Calculated properties

- product complex of the gas-phase protonolysis Sc(N(CH3)2)3 + N2H4 → Sc(N(CH3)2)2(NH2NH) + HN(CH3)2, singlet spin state: ωB97X-D3(BJ) d(Sc–N) for the bond broken by the reaction 2.31 Å, Sc-N MBO (bond broken on reaction) 0.32, d(H–N) for the bond broken by the reaction 3.13 Å, H-N MBO (bond broken on reaction) 0.00, Sc–N distance (bond formed in the reaction) 2.05 Å, Mayer bond index of the Sc-N bond that the reaction creates 1.07